[DD-PBE0 on HSE06 geometries] diamond cubic silicon, niobium at a substitutional site, charge -1, spin 1, about Td symmetry, nucleus: Nb with 4 Si at 2.50 Å, part of the defect and with the most spin (remark: transition-metal guests' couplings missed their lab check; much of the isotropic part may be the PAW potential's error; the PAW potential put a test molecule's isotropic part far off; the orbital term is left out, and may be large): isotropic ⁹³Nb hyperfine coupling a = -9.70 MHz
[DFT-HSE06] m-hafnia, niobium atom occupying a hafnium lattice site, charge -1, spin 1, about C1 symmetry, nucleus: Nb with 7 O at 2.11 to 2.28 Å, part of the defect and with the most spin (remark: transition-metal guests' couplings missed their lab check; much of the isotropic part may be the PAW potential's error; the PAW potential put a test molecule's isotropic part far off; the orbital term is left out, and may be large): isotropic ⁹³Nb hyperfine coupling a = -257 MHz